When a Ga atom (bonded to 6 O; 3.99 Å from the defect) at an O vacancy holding one H (charge +1; as H on metal; the missing O was bonded to 2 Ga and 1 Zn; nearest metals Zn at 1.9 Å, Ga at 2.0 Å, Ga at 2.4 Å, Zn at 3.2 Å and Ga at 3.3 Å) in amorphous Ga-Zn oxide (Ga:Zn = 1:2) is calculated with DFT (r2SCAN) (remark: such values missed their lab check; a learned potential made the glass), the quadrupole coupling C_Q of ⁷¹Ga is -19.5 MHz and the field-gradient asymmetry η is 0.53.

When the etch step (*O)2Si(OH)2 + HF(g) + MeOH(g) → (*O)2SiF(OH) + CH3OH(g) + H2O(g) (HF replacing OH, with MeOH as the proton's relay) on hydroxylated α-quartz SiO2(0001) surface with a geminal silanol density of 9.7 OH/nm² (1.44 nm² slab cell) is calculated with transition-state theory on r2SCAN+rVV10 (remark: this method missed its lab check on barriers; the products lie above the transition state), the log10 of the rate constant of crossing the barrier in s⁻¹ (from the adsorbed state, 25 °C) is 0.9, the log10 of the rate constant of crossing the barrier in s⁻¹ (from the adsorbed state, 250 °C) is 5.8 and the log10 of the rate constant of crossing the barrier in s⁻¹ (from the adsorbed state, 600 °C) is 8.4.

We ran RPBE at r2SCAN's lattice on Sc replacing Hf adjacent to C replacing O (Sc_Hf–C_O) in polar orthorhombic hafnium oxide (Pca2_1, #29) (C1-symmetric defect at the 3-fold O site, q = +2) and found that its mean distance from C to 2 O neighbours (for the defect's C) is 1.411 Å.

We ran r2SCAN+rVV10 on rock salt Zn0.67Mg0.33O with S on 2.08% of the anion sites (fully relaxed, single Zn32Mg16O47S SQS) (remark: this method missed its lab check) and found that its energy relative to the wurtzite phase is 41.4 meV per formula unit.

When the gas-phase ligand exchange NiCp(NO) + AlH3 → NiH(NO) + AlH2Cp is calculated with ωB97X-D3(BJ) (remark: spin-contaminated), the Ni-C distance (reacting bond in the first reactant) is 2.14 Å, the Ni-C Mayer bond order (reacting bond in the first reactant) is 1.74 and the Hirshfeld charge on the Ni in the first reactant is 0.17 e.

We ran RPBE ΔSCF on r2SCAN+rVV10 geometries on a Cl atom (in Cl3MoO; bonded to Mo, and to Rh of the surface; one of 2 alike) of the adsorbed product of the step MoOCl4 → MoOCl3* + Cl* on uncovered (111) face of rhodium (adsorbate coverage of 1.01 per nm²) (remark: not checked against measurements; the product may have lower forms) and found that its core-level Cl 2p3/2 binding-energy shift (relative to Cl bonded to Mo in gaseous MoOCl4, after adding the adsorbate-free surface's work function) is -2.23 eV.

We ran LAK on r2SCAN geometries on a Ga atom (bonded to 4 O; 3.33 Å from the defect) at interstitial H (charge -1; as H on metal; nearest metals Zn at 1.6 Å, Ga at 1.8 Å, Zn at 2.9 Å, Ga at 3.0 Å and Ga at 3.3 Å) in a-InGaZnO (In:Ga:Zn = 1:1:2) (remark: such values missed their lab check; a learned potential made the glass; usually not the lowest form at this charge; includes a lasting rearrangement of the glass) and found that its quadrupole coupling C_Q of ⁷¹Ga is -23.8 MHz.

We ran DFT (r2SCAN) on one H sitting in an O vacancy of amorphous In-Sn oxide having In:Sn = 1:1 (q = -1, H–In = 1.86 Å, H–Sn = 1.91 Å, nearest O at 2.60 Å from H) (remark: a learned potential made the glass; this method's wavenumbers just missed their lab check) and found that its highest harmonic wavenumber of H is 1508 cm-1 and its Bader charge of H is -0.44 e.

We ran HSE06 at r2SCAN's lattice on H in an interstitial position adjacent to Si replacing B (H_i–Si_B) in cubic boron arsenide (F-43m, #216) (charge 0, C3v symmetry, local vibrational mode: the highest of 4, mainly a stretch of Si-H) and found that its harmonic wavenumber (64-site cell, one k-point) is 1887 cm-1.

When the gas-phase abstraction Rh(MeCp)(chd) + O → Rh(cyclo[C(CH2)CHCHCHCH])(chd) + OH (chd: 1,3-cyclohexadiene) is calculated with ωB97M-V//ωB97X-D3(BJ) (remark: this method missed its lab check on transition metals' reaction enthalpies), the reaction enthalpy at 298 K is -45.7 kJ/mol, the Gibbs energy of reaction at 100 °C and 1 bar is -55.0 kJ/mol, the Gibbs energy of reaction at 200 °C and 1 bar is -57.7 kJ/mol, the Gibbs energy of reaction at 300 °C and 1 bar is -60.6 kJ/mol and the Gibbs energy of reaction at 400 °C and 1 bar is -63.5 kJ/mol.

We ran ωB97M-V//ωB97X-D3(BJ) on the gas-phase dissociative ionization e⁻ + Nb(NMe2)3 → Nb(NMe2)2 + NMe2⁺ (rearranged) + 2 e⁻ (remark: not checked against measurements) and found that its thermochemical threshold energy at 0 K is 9.14 eV.

We ran HSE06 on r2SCAN+rVV10 geometries on antipolar orthorhombic Pbca ZrO2 with a zinc cation fraction of 3.12% and a compensating oxygen-vacancy concentration of 1.56% of O sites (polar-phase (001) in-plane lattice, ε∥ = 0%, this phase in its lowest-energy epitaxial orientation, single quasirandom Zr31ZnO63 supercell) (remark: not checked against measurements) and found that its energy relative to the polar Pca21 film is -1.4 meV per formula unit.

We ran ωB97M-V/SMD//B3LYP-D4 with 12 explicit outer waters plus a DLPNO-CCSD(T) correction found without them on the aqueous equilibrium [TiO(OH)4]²⁻ + C6H6O3 ⇌ [TiO(C6H5O3)(OH)3]²⁻ + H2O (ligand, in any protonation state: maltolate) (remark: not checked against measurements, and ωB97M-V/SMD's mean absolute error on binding constants is 2.5 log units) and found that its log10 of the equilibrium constant at 25 °C is 7.6.

When a free-standing (-111) film of 6 cation layers cut from monoclinic (P21/c) Hf0.5Zr0.5O2 (Hf and Zr in alternate planes, bare, doped with 1 Ta for Hf and 1 N for O per 44 Å² cell, dopants in the outermost cation layer) is calculated with r2SCAN+rVV10 (remark: not checked against measurements), the mean change on doping in the bond vectors of cation layer 1 (counted from the face near the dopants) is 0.09 Å, the mean change on doping in the bond vectors of cation layer 2 (counted from the face near the dopants) is 0.05 Å, the mean change on doping in the bond vectors of cation layer 3 (counted from the face near the dopants) is 0.02 Å, the mean change on doping in the bond vectors of cation layer 4 (counted from the face near the dopants) is 0.01 Å, the mean change on doping in the bond vectors of cation layer 5 (counted from the face near the dopants) is 0.00 Å and the mean change on doping in the bond vectors of cation layer 6 (counted from the face near the dopants) is 0.00 Å.

When the reactant complex of the gas-phase ligand exchange Ru(CH3)Cp(CO)2 + AlCl3 → RuCpCl(CO)2 + Al(CH3)Cl2 (total electron spin 0) is calculated with r2SCAN-D4//ωB97X-D3(BJ) (remark: not checked against measurements), the enthalpy at 298 K relative to the separated reactants is -72.7 kJ/mol.

We ran DFT (r2SCAN) on a Ga atom (bonded to 4 O; to 5 O without the defect; 2.29 Å from the defect) at an O vacancy (charge +2; the missing O was bonded to 2 In and 2 Ga; nearest metals Ga at 2.2 Å, Ga at 2.3 Å, In at 2.3 Å, In at 2.4 Å and Ga at 3.6 Å) in amorphous In-Ga oxide (In:Ga = 3:1) (remark: not checked against measurements; a learned potential made the glass; without the cell's charged background, about 0.2 eV higher per unit of positive charge; with the core hole its sign may differ) and found that its initial-state Ga 1s binding-energy shift (relative to its element's mean in the defect-free film) is 0.01 eV and its initial-state Ga 1s binding-energy shift (relative to the same atom without the defect) is 0.24 eV.

We ran DFT (r2SCAN) on Zn replacing Al adjacent to Ti replacing Al (Zn_Al–Ti_Al) in AlN (aluminum nitride) (lowest-energy structure taken separately for each charge) (remark: not checked against measurements) and found that its relaxation volume (charge 0) is 6.3 Å³, its slope of the formation energy with tensile biaxial strain in the (001) plane (charge 0) is -152 meV/% and its slope of the formation energy with tensile strain under uniaxial stress along [100] (charge 0) is -54 meV/%.

When gas-phase ion-pair production with cation rearrangement (e⁻ + BH2(NiPr2) → BH2⁻ + NiPr2⁺ + e⁻) is calculated with ωB97M-V//ωB97X-D3(BJ) (remark: not checked against measurements; a ground state's spin is unsure), the thermochemical threshold energy at 0 K is 9.95 eV.

We ran DFT (r2SCAN) on an In atom (neighbours O at 2.07, 2.15, 2.15, 2.17, 2.20 and 2.23 Å; nearest metal Zn at 2.86 Å) in a-InGaZnO (In:Ga:Zn = 2:1:1) (defect-free, melt-quenched sample 8) (remark: not checked against measurements; a learned potential made the glass) and found that its initial-state In 1s binding-energy shift (relative to its element's mean in the defect-free film) is -0.63 eV.

We ran B2GP-PLYP-D3(BJ)//ωB97X-D3(BJ) on the gas-phase dissociative ionization e⁻ + Cr(CO)4(NMe3) → Cr(CO)4⁺ + NMe3 + 2 e⁻ (remark: not checked against measurements; a ground state's spin is unsure) and found that its thermochemical threshold energy at 0 K is 9.74 eV.

We ran r2SCAN+rVV10 on rescaled rev-vdW-DF2 geometries on outward migration of O at the δ-Ni2Si(100) surface with Ni termination (b < a < c, O adlayer at 9.6 nm⁻² (5/cell), most weakly held adatom, most stable subsurface site (≤ 2.15 Å) to most stable surface site, coadsorbed atoms left on the surface) (remark: not checked against measurements; a host atom moved far off its site; metastable, as a structure with a displaced host atom lies lower; magnetic, but relaxed without spin; the highest saddle may be that of a move along the surface; the saddle leads to a state with another adatom moved; not the effective barrier, as the route passes a lower minimum that would trap the atom) and found that its energy of the saddle point relative to the starting site (without zero-point energy) is 0.04 eV.

We ran PBE0-D3(BJ)//ωB97X-D3(BJ) on the gas-phase ion-pair formation e⁻ + YCl3(NMe3) → YCl3⁻ + NMe3⁺ + e⁻ (remark: not checked against measurements) and found that its thermochemical threshold energy at 0 K is 7.74 eV.

When the Ni(CH2CHCH2)2* → Ni(CH2CHCH2)* + CH2CHCH2* step on a mixed Al/Ni-terminated NiAl(110) slab carrying 10.7 co-adsorbed H per nm² (slab cell with a surface area of 0.94 nm²) is calculated with RPBE//rev-vdW-DF2 (remark: the layer rearranges into a higher form than its reference, and a lower one may exist; the top lies below the separated reactants or products), the energy of the transition state relative to the gas-phase reactant is 0.73 eV and the energy of the transition state less that on the clean surface, both relative to the gas is 0.24 eV.

We ran BEEF-vdW on rescaled rev-vdW-DF2 geometries on atomic O on the Si/Ti-terminated Ti5Si3(0001) surface (2.1 O atoms/nm², most stable site) (remark: the same calculation in rev-vdW-DF2 missed its lab check on pure metals) and found that its adsorption energy (O taken from gaseous H2O minus H2, negative if exothermic) is -2.98 eV.

We ran PBE0-D3(BJ)//ωB97X-D3(BJ) on the product complex of the gas-phase abstraction Rh(Me-amd)(CO)2 + O → Rh(CH3NC(CH2)NCH3)(CO)2 + OH (triplet; Me-amd: N,N'-dimethylacetamidinate) (remark: not checked against measurements) and found that its enthalpy at 298 K relative to the separated reactants is -126.3 kJ/mol.

We ran PBEsol on HSE06 geometries on Si replacing B adjacent to O replacing N (Si_B–O_N) in hexagonal boron nitride (q = -1, S = 1/2, approximately C1 symmetry, experimental lattice) (remark: this charge is never the stable one) and found that its net spin on all the B atoms is 0.33 electrons, its net spin on all the N atoms is 0.15 electrons, its net spin on all the O atoms is 0.07 electrons and its net spin on all the Si atoms is 0.44 electrons.

We ran optB88-vdW//rev-vdW-DF2 on the reaction Al(C2H5)2* + RuCl2(CO)3* → Al(C2H5)2Cl* + RuCl(CO)3* on Al/Ru-terminated RuAl(110) (remark: the same calculation in rev-vdW-DF2 missed its lab check; a much lower path may exist; only an estimate, as no saddle converged) and found that its activation barrier from the separately adsorbed reactants is 1.13 eV.

When the first intermediate in the aqueous cleavage of the B-O bond of B(OH)2-OSi(OH)3 (a cluster model of borosilicate glass) by H3PO4 (4 further explicit waters, etchant at 1 mol/L, associative path; at this point: adduct) is calculated with ωB97M-V/SMD//B3LYP-D4, the B-O Wiberg bond order (bond to the leaving group) is 0.81, the intrinsic atomic orbital charge on the central B is 0.87 e and the intrinsic atomic orbital charge on the leaving O is -0.90 e.

We ran transition-state theory on r2SCAN+rVV10 on the ligand transfer F* + TiBr4 → Br* + TiFBr3, which hands Br to a top La atom (originally bonded to 9 F) on LaF3(0001) (1.33 nm² cell) (remark: this method missed its lab check on barriers; a higher saddle may lie on the way; other bonds change too; the products lie above the transition state; the saddle may be that of another motion) and found that its log10 of the rate constant of crossing the barrier in s⁻¹ (from the adsorbed state, 150 °C) is 8.0, its log10 of the rate constant of crossing the barrier in s⁻¹ (from the adsorbed state, 250 °C) is 8.8 and its log10 of the rate constant of crossing the barrier in s⁻¹ (from the adsorbed state, 350 °C) is 9.4.

When Si replacing Al (Si_Al) in RhAl (rhodium aluminide) (Pm-3m, #221) is calculated with DFT (r2SCAN) (remark: not checked against measurements), the solution energy (against bulk Si and bulk Al) is 1.13 eV.

When dissolved Pd in MoP (P-6m2) (rich limits set by the pure elements or spontaneous vacancies, ignoring other compounds) is calculated with DFT (r2SCAN) (remark: this method missed its lab check), the equilibrium activation energy of diffusion by P vacancies, from its most stable site (Mo-rich) is 3.57 eV and the equilibrium activation energy of diffusion by P vacancies, from its most stable site (P-rich) is 7.81 eV.

When an added O atom (bonded to 2 Si at 1.62 to 1.64 Å with an angle of 155°; 0.9 Å into the Si from the interface) at a regular Si-Si bond with added O (charge 0; 1.1 Å into the Si from the interface) in a stack of nitrided SiO2 layer on (001)-oriented Si is calculated with r2SCAN ΔSCF on HSE06 geometries (remark: atoms' shifts narrowly missed their lab check; one small model of the interface; includes this model's interface dipole), the core-level O 1s binding-energy shift (relative to the mean line inside the amorphous SiO2 without the defect) is -1.41 eV.